crystal, symmetry, theory, lowest zone-center optical phonon frequency (negative if imaginary) [cm⁻¹]
LiSc2NbO6 (lithium scandium niobium oxide), No. 146, HSE06, 157.6
intermetallic LaYCuZn, No. 216, r2SCAN, 72.56